Simulation summary

r2SCAN meta-GGA run on 4H-silicon carbide in P6₃mc, #186, defect pair of a phosphorus-on-silicon substitution and antisite carbon on the silicon sublattice (PSi–CSi), 4H polytype, +1 charge state, Si site with 4 C neighbors at 1.88–1.89 Å (remark: such values missed their lab check) finished: initial-state C 1s core-level shift ΔEB with respect to the perfect crystal for the atom at 1.0 Å from the defect centre = 2.01 eV, initial-state C 1s core-level shift ΔEB with respect to the perfect crystal for the atom at 1.5 Å from the defect centre = 4.11 eV, average change in carbon 1s binding energy from its perfect-crystal value for 2 atoms 2.3 Å from the defect center (initial-state approximation) = 1.16 eV, average change in carbon 1s binding energy from its perfect-crystal value for 2 atoms 2.4 Å from the defect center (initial-state approximation) = 1.15 eV, initial-state C 1s core-level shift ΔEB with respect to the perfect crystal for the atom at 3.0 Å from the defect centre = 1.18 eV, initial-state C 1s core-level shift ΔEB with respect to the perfect crystal for the atom at 3.2 Å from the defect centre = 1.32 eV